Calculated properties

Formula; Symmetry; System; Method; Remark; Result
rhombohedral dimanganese trisulfide (Mn2S3); R-3c, no. 167; -; DFT-LDA; -; net magnetic moment μ 0.00 μ_B/atom
monoclinic rubidium lithium copper arsenide (RbLiCuAs); P2_1/m, no. 11; +1% isotropic strain within the (001) plane; HSE06 hybrid DFT; -; "largest Rb–ligand distance in the first coordination shell 4.340 angstrom; out-of-plane strain normal to (001) -0.929 %"
rhombohedral Ga2Al2N3P; R3m, no. 160; under biaxial strain of +1% in the (0001) plane, other dimensions fixed; DFT (PBEsol); -; "DOS near EF (about ±0.2 eV) 0.104 states/eV per atom; ΔE vs. the undeformed cell 2.187 meV per atom; mean in-plane stress (negative in compression) 2.907 GPa"
monoclinic Sr2BiSbO4BrCl; Pm, no. 6; under 4 GPa; HSE06 hybrid DFT; -; computed band gap Eg 4.44 eV
Co3Zn2Sn; P-3m1; -; r2SCAN meta-GGA; -; mean atomic volume 12.5 Å3/atom
rhombohedral copper selenide (Cu3Se2); R32, no. 155; under 4 GPa; HISS; -; DOS near EF (about ±0.2 eV) 0.434 states/eV per atom
monoclinic Pb2STe; P2/m, no. 10; -; HSE06 hybrid DFT; -; computed band gap Eg 0.45 eV
AlGaN2; P3m1; -; DFT-LDA; doubtful: it includes the strain energy of another functional's geometry; E − E(P-3m1 ordering) 3.208 meV per atom
orthorhombic intermetallic TiFePb; Cmcm, no. 63; -; DFT (PBEsol); -; "cell length a 4.502 angstrom; b-axis lattice constant 7.777 angstrom; c-axis lattice parameter 5.507 angstrom; density 10.71 g/cc; mean nearest-neighbour (NN) spacing 2.648 angstrom"
rhombohedral Cd4ZnSTe4; R3m, no. 160; -; DFT (PBEsol); -; wavenumber of the lowest-lying optical phonon at the Brillouin zone centre (negative if imaginary) 21.59 1/cm
Ti2VIr2CoAl2; P-4m2; P-4m2 order with 100% unlike pairs; DFT (PBEsol); -; net magnetic moment μ 0.41 μ_B/atom
tetragonal intermetallic CoNi4; I4/m, no. 87; -; DFT (PBEsol); -; bulk elastic modulus 233 GPa
rhombohedral titanium bismuth aluminum oxide (TiBi2AlO6); R3, no. 146; -; BEEF-vdW; -; formation energy per atom -2.08 eV atom⁻¹
monoclinic H2HgF4; C2/m, no. 12; -; r2SCAN+D3(BJ); -; formation energy per atom -1.63 eV atom⁻¹
rhombohedral Ta3PtS4Te4; R3m, no. 160; -; DFT-LDA; doubtful: it includes the strain energy of another functional's geometry; formation energy per atom -0.63 eV atom⁻¹
rhombohedral Mg2Zn5Se2Te5; R3m, no. 160; using the Mg2Cd5Se2Te5 cell parameters; HSE06 hybrid DFT; -; computed minimum direct band gap 1.281 eV
Sr6Pt2Au; P-31m; -1.2% biaxial strain in the (0001) plane; MS-PBEl; -; mean atomic volume 39.6 Å3/atom
triclinic CuAgN2C2O2; P-1, no. 2; P-1 ordered phase, 100% dissimilar pairs; mBEEF; doubtful: it includes the strain energy of another functional's geometry; E − E(C2/m ordering) -7.264 meV per atom
monoclinic nickel lithium copper oxide (NiLi2CuO4); P2/m, no. 10; -; DFT (PBEsol); -; computed band gap Eg 0.00 eV
hexagonal intermetallic ZrMn6GaPb5; P-6m2, no. 187; using the ZrMn6GaGe5 cell parameters; HISS; -; "DOS near EF (about ±0.4 eV) 0.436 states/eV per atom; near-EF spin polarization -22.62 %; max. atomic spin moment ms 3.240 μ_B"
tetragonal NiBiNO; P4/nmm, no. 129; -; DFT-LDA; doubtful: it includes the strain energy of another functional's geometry; formation energy per atom -0.40 eV atom⁻¹
tetragonal MgPb4Se4Te; I4mm, no. 107; -; GFN1-xTB (tight binding); -; mean atomic volume 26.0 Å3/atom
thortveitite-type magnesium diarsenate; -; uniaxially strained by +2% along [010], zero transverse strain; HSE06 hybrid DFT; -; "computed minimum direct band gap 5.267 eV; hole effective mass (harmonic mean over directions) 1.384 m0; median of the energy distribution of optical transitions 12.44 eV"
tetragonal NOIF4; I4cm, no. 108; under 1 GPa; AK13; doubtful; hole effective mass (harmonic mean over directions) 7.648 m0